Calculated properties

Compound; Case; Functional; Remark; O 1s core-level shift (CLS) from the mean O binding energy in the pristine film [eV]
a-InGaZnO4 model prepared by cooling at 270 K/ps; "O atom (neighbours Ga at 1.85 Å (which has 4 O), Ga at 1.95 Å (5 O), Zn at 2.10 Å (4 O), In at 2.24 Å (5 O); 2.92 Å from the defect) at an O vacancy (charge +2; the missing O was bonded to 2 In and 1 Ga; nearest metals In at 2.6 Å, In at 2.6 Å, Zn at 2.8 Å, In at 2.9 Å and Ga at 3.1 Å)"; LAK ΔSCF on r²SCAN geometries; "not checked against measurements; a learned potential made the glass; without the cell's charged background, about 0.2 eV higher per unit of positive charge"; 1.42